Computed values

[LDA on r2SCAN+rVV10 geometries] w-Al0.875B0.125N with a 180° domain wall on (11-20), inversion domain boundary of armchair type, one random atomic arrangement on 240 sites, no configurational averaging (remark: not checked against measurements): E_DW = 328 mJ/m², average barrier to domain-wall displacement by one step with the wall constrained to stay planar = 266 mJ/m²
[HSE06 on r2SCAN+rVV10 geometries] the 180° domain wall on (100) in tetragonal BaTiO3, at -1.5% biaxial strain across the polar axis (remark: not checked against measurements): E_DW = 19 mJ/m²
[HSE06 on r2SCAN+rVV10 geometries] the 180° domain wall on (10-10) in wurtzite ZnO, the zigzag inversion boundary IDB*, at +2% biaxial strain across the polar axis (remark: not checked against measurements): E_DW = 128.4 mJ/m², domain-wall motion barrier per unit wall area = 174.9 mJ/m²
[DFT (PBEsol)] 180° domain wall on the (010) plane of Pca2_1 ZrO2, wall model: tetragonal pattern reversed, polar layers in register (local Pbca symmetry), ε_biaxial = -1% across the polar axis (remark: not checked against measurements): E_DW = -34 mJ/m², coherent wall-motion barrier per step with O passing through the cation plane = 175.8 mJ/m², change in P across the wall, with O moving through the cation plane = 131.0 μC/cm2